Computed values

InGaS2 (P63mc) | r²SCAN+rVV10 | volume 23.9 Å³ per atom
PbSO4 (P3_221) | r2SCAN meta-GGA | volume 16.9 Å³ per atom
NaCdP (P4/nmm) | r²SCAN+rVV10 | volume 21.7 Å³ per atom
BaGe2Te2F2 (R3m) | r²SCAN+rVV10 | volume 25.4 Å³ per atom